Hg₄SSe₃ (space group C2/m, monoclinic), on the lattice of Pb4SSe3 | r2SCAN meta-GGA | density of states within about 0.2 eV of the Fermi energy: 0.307 states/eV per atom
ZnSrAsH (space group R3̄m, rhombohedral) | r2SCAN meta-GGA | average electron effective mass: 0.40 m_e